First-principles data

## PtPd3Ge2Si2 (space group Amm2)
r²SCAN results
calculated energy gap: 0.00 eV

## ordered Ga0.6In0.4Bi (space group I-4m2), +2.4% isotropic strain within the (100) plane
PBEsol results
calculated energy gap: 0.00 eV

## CaZn2 (space group Fd-3m)
LDA results
calculated energy gap: 0.00 eV

## MgRuGa (space group Pmmm)
LDA results
calculated energy gap: 0.00 eV